{"formula": "Ba5Si8O21", "sg": "C2/c", "xc": "r²SCAN", "effective mass of holes in the b direction [m0]": 39}
{"formula": "VCu2AgSe4", "sg": "P-42m", "xc": "r²SCAN", "basal-plane hole effective mass [m0]": 1.0, "hole effective mass along c [m0]": 0.50}
{"formula": "NaCr3O8", "sg": "C2/m", "xc": "r2SCAN+U", "effective mass of holes in the b direction [m0]": 6.3, "effective hole mass along a direction 16° from the a axis [m0]": 17}
{"formula": "GaNaTe2", "sg": "I4/mcm", "xc": "r2SCAN+rVV10", "basal-plane hole effective mass [m0]": 0.42, "hole effective mass along c [m0]": 1.1}
{"formula": "K7O2Cl3", "sg": "I4/mmm", "xc": "r2SCAN+rVV10", "basal-plane hole effective mass [m0]": 1.2}
{"formula": "Cu5Mn2P4O18H2", "sg": "P-1", "xc": "r2SCAN+U", "hole effective mass at 7° from the b axis [m0]": 19}
{"formula": "C9H4OF4", "sg": "P1", "xc": "r2SCAN+rVV10", "hole effective mass along a direction 22° from [111] [m0]": 2.2, "hole effective mass along a direction 22° from [1−1−1] [m0]": 4.3}
{"formula": "NaSbO2", "sg": "C2/c", "xc": "r²SCAN", "hole band mass in a direction inclined at 4° to [001] [m0]": 0.62, "effective mass of holes in the b direction [m0]": 2.6, "hole effective mass at 4° from the a* axis [m0]": 3.1}
{"formula": "AmCm(PO4)2", "sg": "I-4m2", "xc": "r²SCAN", "basal-plane hole effective mass [m0]": 13, "hole effective mass along c [m0]": 20}
{"formula": "HgIn2ZrBr6", "sg": "R3", "xc": "r2SCAN+rVV10", "basal-plane hole effective mass [m0]": 3.1, "hole effective mass along c [m0]": 3.5}
{"formula": "BaGaBi", "sg": "P3m1", "xc": "r2SCAN+rVV10", "basal-plane hole effective mass [m0]": 0.24, "hole effective mass along c [m0]": 0.49}
{"formula": "C4H6NO5Rh", "sg": "P21/c", "xc": "r2SCAN+rVV10", "hole effective mass along a direction 2° from [101] [m0]": 1.5}
{"formula": "ordered BiSbTe1.5Se1.5", "sg": "R3m", "xc": "r2SCAN+rVV10", "basal-plane hole effective mass [m0]": 0.36, "hole effective mass along c [m0]": 0.37}
{"formula": "Li3Nd2B3O9", "sg": "P21/c", "xc": "r²SCAN", "hole effective mass mh* at 3° from the (001) normal [m0]": 1.4, "effective mass of holes in the b direction [m0]": 1.6, "effective hole mass along a direction 3° from the a axis [m0]": 29}
{"formula": "C14H14CdN2O5", "sg": "P-1", "xc": "r2SCAN+rVV10", "hole effective mass along a direction 18° from [111] [m0]": 6.0, "hole effective mass at 20° from the b axis [m0]": 7.8}
{"formula": "BaHfAs2O8", "sg": "C2/m", "xc": "r²SCAN", "effective mass of holes in the b direction [m0]": 2.1, "hole band mass in a direction inclined at 30° to [001] [m0]": 3.1, "hole effective mass at 30° from the a* axis [m0]": 30}
{"formula": "C19H16F4O", "sg": "P-1", "xc": "r2SCAN+rVV10", "hole effective mass along a direction 25° from [1−10] [m0]": 4.9, "hole effective mass along a direction 14° from [110] [m0]": 11}
{"formula": "beta-CuNa2P2O7", "xc": "r²SCAN", "effective hole mass along a direction 10° from the a axis [m0]": 16, "effective mass of holes in the b direction [m0]": 33, "hole effective mass mh* at 10° from the (001) normal [m0]": 43}
{"formula": "CrMn3LiO8", "sg": "R3m", "xc": "r2SCAN+U", "basal-plane hole effective mass [m0]": 3.6, "hole effective mass along c [m0]": 2.5}
{"formula": "Al3FeSr2O8", "sg": "P21", "xc": "r2SCAN+U", "effective hole mass along a direction 15° from the a axis [m0]": 21, "hole effective mass mh* at 15° from the (001) normal [m0]": 28}
{"formula": "Mn5Sr5O13", "sg": "P4/m", "xc": "r2SCAN+U", "basal-plane hole effective mass [m0]": 2.0, "hole effective mass along c [m0]": 4.2}
{"formula": "VAt2", "sg": "P-3m1", "xc": "r2SCAN+rVV10", "basal-plane hole effective mass [m0]": 5.5, "hole effective mass along c [m0]": 9.7}
{"formula": "RaCaOsO6", "sg": "P312", "xc": "r²SCAN", "basal-plane hole effective mass [m0]": 2.0, "hole effective mass along c [m0]": 2.0}
{"formula": "RbH5P2O8", "sg": "C2/c", "xc": "r²SCAN", "hole effective mass at 17° from the a* axis [m0]": 18, "hole band mass in a direction inclined at 17° to [001] [m0]": 22}
{"formula": "BiLiSeS", "sg": "R3m", "xc": "r²SCAN", "basal-plane hole effective mass [m0]": 1.3, "hole effective mass along c [m0]": 0.62}
{"formula": "C14H20N2S2", "sg": "P-1", "xc": "r2SCAN+rVV10", "hole effective mass along the a axis [m0]": 1.4, "hole effective mass mh* at 15° from the b* axis [m0]": 30}
{"formula": "BaGeTeO6", "sg": "P-31c", "xc": "r²SCAN", "basal-plane hole effective mass [m0]": 4.4, "hole effective mass along c [m0]": 5.5}
{"formula": "TiLiRbO3", "sg": "Cmcm", "xc": "r²SCAN", "hole effective mass along c [m0]": 0.95, "hole effective mass along the a axis [m0]": 5.9, "effective mass of holes in the b direction [m0]": 6.0}
{"formula": "ZnFe3O(PO4)3", "sg": "P21/m", "xc": "r2SCAN+U", "effective mass of holes in the b direction [m0]": 1.5}
{"formula": "BrF4·2HF", "sg": "Pc", "xc": "r2SCAN+rVV10", "hole effective mass along the a axis [m0]": 6.8}
{"formula": "Ga23O27N5", "sg": "P1", "xc": "r²SCAN", "effective mass of holes in the b direction [m0]": 0.36, "hole effective mass at 4° from the a* axis [m0]": 17}
{"formula": "BaO", "sg": "P63/mmc", "xc": "r2SCAN+rVV10", "basal-plane hole effective mass [m0]": 1.7, "hole effective mass along c [m0]": 1.0}